Calculated properties

Ag₃SbTe₄ (I4̄2m) was studied in HSE06, where its calculated energy band gap equals 0.12 eV.